TiCuGe (Pnma), dilute-limit Rh incorporation; r²SCAN (remark: it replaces Cu; with a chemical potential of -0.05 eV for the replaced atom); enthalpy of solution from the pure element -1.19 eV
η-Ti3Cu3O, dilute-limit Al incorporation; r²SCAN (remark: it replaces Cu; with a chemical potential of -0.02 eV for the replaced atom); enthalpy of solution from the pure element -1.11 eV
monoclinic Nb6C5 (C2/m), dilute O atom occupying a C lattice site; r²SCAN (remark: with a chemical potential of -1.19 eV for the replaced atom); enthalpy of solution from the pure element -3.14 eV
fluorite-type AuAl2, dilute-limit Sn incorporation; r²SCAN (remark: it replaces Al; with a chemical potential of -0.63 eV for the replaced atom); enthalpy of solution from the pure element 0.21 eV
Ti5Al2C3 MAX phase, dilute-limit Ir incorporation; r²SCAN (remark: it replaces Al; with a chemical potential of -0.78 eV for the replaced atom); enthalpy of solution from the pure element -0.50 eV
Cr2AlC MAX phase, dilute-limit Ta incorporation; r²SCAN (remark: it replaces Cr; with a chemical potential of -0.06 eV for the replaced atom); enthalpy of solution from the pure element -0.36 eV
Nb4Ni2N (Fd-3m), dilute-limit Si incorporation; r²SCAN (remark: it replaces Ni; with a chemical potential of -0.68 eV for the replaced atom); enthalpy of solution from the pure element -1.81 eV
tetragonal W5Si3, dilute-limit As incorporation; r²SCAN (remark: it replaces Si; with a chemical potential of -0.47 eV for the replaced atom); enthalpy of solution from the pure element 1.08 eV
FeNi8 (I4/mmm), dilute-limit Si incorporation; r²SCAN (remark: it replaces Fe; with a chemical potential of -0.54 eV for the replaced atom); enthalpy of solution from the pure element -1.46 eV
CoRu3 (P-6m2), dilute-limit Cu incorporation; r²SCAN (remark: it replaces Co; with a chemical potential of 0.0 eV for the replaced atom); enthalpy of solution from the pure element 0.23 eV
InBi (P4/nmm), dilute-limit Mo incorporation; r2SCAN+rVV10 (remark: it replaces In; with a chemical potential of -0.05 eV for the replaced atom); enthalpy of solution from the pure element 2.62 eV
beta1-Cu3Al, dilute-limit V incorporation; r²SCAN (remark: it replaces Cu; with a chemical potential of -0.06 eV for the replaced atom); enthalpy of solution from the pure element 0.49 eV